1. Mn at the symmetric Σ9 (221)[1-10] tilt GB in Mo (bcc), on Mo sites, solute coverage 3.36 atoms/nm²: r²SCAN (remark: the functionals differ on the solute's moment) magnetic moment of the Mn impurity 2.29 Bohr magnetons
2. a free-standing (010) film of 5 cation layers cut from polar orthorhombic (Pca21) ZrO2, polar axis c, bare: PBEsol on r2SCAN+rVV10 geometries (remark: not checked against measurements; it may have no barrier to the lower form; only metastable) magnitude of the vacuum-level step across the film 0.15 eV
3. BAs (F-43m) with Sn on 6.25% of the B sites (2.3×10²¹ cm⁻³), periodic array of neutral dopants, at the undoped r2SCAN lattice, no spin-orbit coupling: TASK on r2SCAN geometries (remark: the same calculation in HSE06 missed its lab check; the Fermi level is uncertain) Fermi energy measured from the top of the valence band 1.779 eV
4. scission of the Hf–O linkage in Hf(OH)$_3$–OY(OH)$_2$(H$_2$O) (cluster representing doped or mixed HfO$_2$) by the HF$_2$⁻ anion in water, 3 extra explicit H2O, [etchant] = 1 M, incoming ligand coordinates to the metal first: LC-ωPBE-D3(BJ)/SMD//B3LYP-D4 (remark: this method missed its lab check; the change with temperature is unreliable; the metal has fewer neighbors than in many solids, so may react far more easily than its film; the metal may hold too few waters; ωB97M-V's barriers on metals are below measured ones; forms with a further bridge, which can be much lower, were left out) lg(k/s⁻¹) per bond from Eyring theory at 80 °C and c(etchant) = 1 mol/L 1.9
5. lone Si atom on freestanding monolayer h-BN hosting a 21.8° tilt boundary of 5–7 rings with homonuclear B–B bonds, where it lands from above, the relaxed defect's two sides differing and one being called the upper: HSE06-D3(BJ) on r2SCAN+rVV10 geometries (remark: the gap may be that of the cell's other boundary) calculated Γ-point energy gap E$_g$ in a supercell with 96 sheet atoms 2.37 eV
6. sapphire (Al$_2$O$_3$), Ca incorporated on the Al sublattice adjacent to C incorporated on the O sublattice, charge 0, spin 1/2, about C1 symmetry, nucleus: Ca with 5 O at 2.10 to 2.48 Å and 1 C at 2.31 Å, part of the defect, 2.31 Å from the atom with the most spin: HSE06 (remark: this charge is never the stable one; the isotropic part lacks core polarization) smallest-magnitude principal value of the ⁴³Ca hyperfine tensor 1.01 MHz, ⁴³Ca hyperfine tensor eigenvalue of intermediate absolute value 3.47 MHz, ⁴³Ca hyperfine tensor eigenvalue of largest absolute value 3.77 MHz
7. wurtzite AlN [P63mc], Mg on Al's site next to a vacancy of Al, net spin 3 μB at charge -1 and 2 μB at charge -2: HSE06 (remark: the spin is unsure; the pair isn't bound at some charges; such barriers missed their lab check, and real ones can be far lower) activation barrier for capture of a hole at charge -2, Marcus model 1.14 eV
8. reaction Rh(MeCp)(chd)* + O* → Rh(cyclo[CH2CHCHCHCHCH])(MeCp)* + OH* on Rh(100), chd: 1,3-cyclohexadiene: harmonic transition-state theory on RPBE//rev-vdW-DF2 (remark: a bond is so stretched that an adsorbate may be little more than its pieces) log10(k$_{rev}$/s⁻¹) at 300 °C, per site at unit coverages -3.0